Computed values

compound, symmetry, method, result
Te3 W2, "P-1, No. 2", r²SCAN+rVV10, net magnetic moment μ 0.00 μ_B/atom
Ba1 O3 Po1, "R3c, No. 161", r2SCAN, calculated electronic band gap 2.43 eV
Mg3Mn2N4, Pnma, r2SCAN, crystal density 4.22 g cm⁻³; energy relative to the most stable decomposition products 70 meV per atom; crystal binding energy relative to isolated atoms 4.18 eV atom⁻¹
(112) Al1 Ge1 Mn2 Th1 surface, "I4mm, No. 107", r2SCAN, surface formation energy 1.38 J m⁻²